DFT results

rev-vdW-DF2 predicts that 1T-NbS2 (space group P-3m1) (-1.2% uniaxial strain along [1-100]) has a density of states within about 0.2 eV of the Fermi energy of 0.549 states/eV per atom, an average electron speed at the Fermi level of 4.761 10⁵ m/s, a strain energy of 1.358 meV atom⁻¹ and a uniaxial stress (tension positive) of -1.906 GPa.